First-principles data

r2SCAN+rVV10 gives Ti2CTe2 in P-3m1 a Ti 3d PDOS at EF (states/eV/Ti atom) of 1.16, a C 2p PDOS at EF (states/eV/C atom) of 0.23, a Te 5s PDOS at EF (states/eV/Te atom) of 0.009 and a Te 5p PDOS at EF (states/eV/Te atom) of 0.76.
r²SCAN gives La2MgFe2 in Cmmm a La 5d PDOS at EF (states/eV/La atom) of 0.66, a La 4f PDOS at EF (states/eV/La atom) of 0.072 and a Fe 3d PDOS at EF (states/eV/Fe atom) of 0.46.
r²SCAN gives La₁₅Ge₉O in P6₃mc a La 5d PDOS at EF (states/eV/La atom) of 0.73, a La 4f PDOS at EF (states/eV/La atom) of 0.067, a Ge 4s PDOS at EF (states/eV/Ge atom) of 0.010, a Ge 4p PDOS at EF (states/eV/Ge atom) of 0.15 and an O 2p PDOS at EF (states/eV/O atom) of 0.027.
r2SCAN+rVV10 gives Au₂Se in P4/nmm an Au 5d PDOS at EF (states/eV/Au atom) of 0.003 and a Se 4p PDOS at EF (states/eV/Se atom) of 0.004.
r²SCAN predicts that CsCl-type YIn has an Y 4d PDOS at EF (states/eV/Y atom) of 0.63, an In 5s PDOS at EF (states/eV/In atom) of 0.054 and an In 5p PDOS at EF (states/eV/In atom) of 0.17.
r²SCAN predicts that YbAu in Pnma has an Yb 5d PDOS at EF (states/eV/Yb atom) of 0.48, an Yb 4f PDOS at EF (states/eV/Yb atom) of 0.80 and an Au 5d PDOS at EF (states/eV/Au atom) of 0.040.
r²SCAN gives HfRh₅Zn₂ in I4/mmm a Hf 5d PDOS at EF (states/eV/Hf atom) of 0.25, a Rh 4d PDOS at EF (states/eV/Rh atom) of 0.54 and a Zn 3d PDOS at EF (states/eV/Zn atom) of 0.015.
r²SCAN predicts that MgCrTeO₆ in P3̄1c has a Cr 3d PDOS at EF (states/eV/Cr atom) of 0.91, a Te 5s PDOS at EF (states/eV/Te atom) of 0.005, a Te 5p PDOS at EF (states/eV/Te atom) of 0.010 and an O 2p PDOS at EF (states/eV/O atom) of 0.22.
r²SCAN gives La₂ScPt₄Ge₃ in P4̄m2 a La 5d PDOS at EF (states/eV/La atom) of 1.07, a La 4f PDOS at EF (states/eV/La atom) of 0.12, a Sc 3d PDOS at EF (states/eV/Sc atom) of 1.16, a Pt 5d PDOS at EF (states/eV/Pt atom) of 0.43, a Ge 4s PDOS at EF (states/eV/Ge atom) of 0.043 and a Ge 4p PDOS at EF (states/eV/Ge atom) of 0.54.
r²SCAN gives RhPt3B2 in C2/m a Rh 4d PDOS at EF (states/eV/Rh atom) of 0.56, a Pt 5d PDOS at EF (states/eV/Pt atom) of 0.32 and a B 2p PDOS at EF (states/eV/B atom) of 0.072.
r²SCAN gives ScGaGe in Cmmm a Sc 3d PDOS at EF (states/eV/Sc atom) of 0.63, a Ga 4s PDOS at EF (states/eV/Ga atom) of 0.044, a Ga 4p PDOS at EF (states/eV/Ga atom) of 0.32, a Ge 4s PDOS at EF (states/eV/Ge atom) of 0.048 and a Ge 4p PDOS at EF (states/eV/Ge atom) of 0.19.
r²SCAN gives ScNi₄Si in Cmmm a Sc 3d PDOS at EF (states/eV/Sc atom) of 0.51, a Ni 3d PDOS at EF (states/eV/Ni atom) of 0.55 and a Si 3p PDOS at EF (states/eV/Si atom) of 0.39.